DFT results

TaH₂(a) + H(a) → TaH(a) + H₂(a) on TaSi₂(101̄2) (Si-terminated)
functional: optB88-vdW//rev-vdW-DF2
remark: the same calculation in rev-vdW-DF2 missed its lab check; the surface itself rearranges
reaction barrier referenced to the separately adsorbed reactants: 1.23 eV

ZnEt2 adsorbed on hydroxylated wurtzite ZnO(0001), with 5.6 bridging OH per nm², molecular adsorbate, areal density 0.92 nm⁻²
functional: ωB97M-V//r²SCAN+rVV10
remark: not checked against measurements; the slab has an unscreened polarization field; at best metastable, as a reacted form is lower in r2SCAN+rVV10; a bond of the surface opens
E_ads (negative for stable adsorption): -1.42 eV

Pca2₁ ZrO₂ with 12.5% La on cation sites, compensated by vacancies on 3.12% of O sites, Zr₂₈La₄O₆₂ SQS (one configuration), (001) film, in-plane strain 0% biaxial, single domain, long axis labelled 1, polarization axis labelled 3 with its sense taken from the fluorite parent
functional: DFT-r2SCAN
remark: not checked against measurements; the polar phase is strongly distorted
elastic modulus C44: 65 GPa
elastic modulus C55: 54 GPa
elastic modulus C66: 73 GPa

monoclinic ZrO₂ (P2₁/c, no. 14), C_O–Cl_O, charge -1, on the O site with 4 Zr at 2.15 to 2.27 Å and the O site with 3 Zr at 2.05 to 2.16 Å, atom: Cl with 4 Zr at 2.43 to 2.93 Å, 7 O at 2.60 to 3.05 Å and 1 C at 2.82 Å, part of the defect
functional: r²SCAN ΔSCF
remark: such values missed their lab check, which had only other elements
Cl 2p core-level binding energy shift relative to substitutional Cl on the O site in charge state +1: -0.69 eV
initial-state contribution to the Cl 2p core-level shift relative to substitutional Cl on the O site in charge state +1: -0.59 eV
final-state relaxation contribution to the Cl 2p BE shift (reference: Cl on the O sublattice at charge +1): -0.10 eV

amorphous InGaZnO4 of low density (5.24 g/cm³), Zn atom (bonded to 4 O at 1.92 to 2.14 Å), defect-free, quenched sample 2
functional: LAK on r²SCAN geometries
remark: such values missed their lab check; a learned potential made the glass; the sign means little, as η is near 1
⁶⁷Zn NMR quadrupolar coupling parameter C_Q: 24.7 MHz

the reaction CHC* → C2* + H* on Si-terminated Mo3Si(110)
functional: r²SCAN+rVV10//rev-vdW-DF2
remark: the same calculation in rev-vdW-DF2 missed its lab check
activation energy (Ea) relative to the adsorbed reactant state: 0.99 eV

gaseous 2-C4F6, name: hexafluoro-2-butyne
functional: ωB97M-V//ωB97X-D3(BJ)
energy change on structural relaxation of the cation after vertical ionization: -0.42 eV

AlN, B_N defect, 1E20 defects/cm3 of charge +4, B shifted off its lattice site (interstitial-like, adjacent vacancy), phonon scattering by carriers not included
functional: PBEsol (partly with r²SCAN force constants) + T-matrix and Boltzmann transport
remark: the same calculation in r2SCAN missed its lab check on dopants that give free carriers; the defect's scattering is probably a little low
in-plane (⊥ c) lattice thermal conductivity at room temperature: 102 W/mK
κL ∥ c at room temperature: 92.5 W/mK

W(CO)₆ adsorbed on α-cristobalite SiO₂(101) with a mixed termination of 2.4 trimethylsiloxy and 2.4 OH nm⁻², molecular adsorbate, areal density 0.61 nm⁻²
functional: r²SCAN+rVV10
remark: one of several forms of this termination
distortion energy of the surface on adsorption: 0.02 eV
E(adsorbate in adsorbed geometry) − E(relaxed free adsorbate): 0.01 eV
interaction energy between the distorted adsorbate and distorted surface: -0.54 eV
nonlocal dispersion component of E_ads: -0.39 eV

crystalline germanium (Fd-3m) with 6.8×10²⁰ cm⁻³ of arsenic impurities occupying 1.56% of the lattice sites, non-SOC calculation, ordered array of neutral impurities, host at its undoped r2SCAN lattice constants, conduction band edge defined at L
functional: DFT-r2SCAN
remark: the same calculation in HSE06 missed its lab check; the band edge that is followed isn't the host's outermost in this method
theoretical change in Eg with doping (host-like valence edge to host-like conduction edge): -0.022 eV

a Si dangling bond (backed by two O and one Si) near the interface of SiO2 on Si0.75Ge0.25(110) strained to Si, 1.4 Å into the amorphous SiO2 from interface 1, total charge 0, reaction: Si• + HF → Si-F + H
functional: DFT-r2SCAN
remark: one path at one site in one model; not checked against measurements
relative energy of the initial state (zero: separated neutral dangling bond and HF gas molecule): 0.20 eV
ΔETS vs. DB⁰ + HF(g): 0.98 eV
FS energy referenced to the separated reactants, neutral dangling bond and gas-phase HF: -0.75 eV
reaction energy referenced to isolated reactants, with the products fully separated: -0.68 eV

gaseous InH3(PH3)
functional: PBE0-D3(BJ)
d(In-H), centre to ligand: 1.732 Å
d(In-P), centre to ligand: 2.784 Å
IAO charge on the central In: 0.30 e
Bader charge of the central In atom: 1.04 e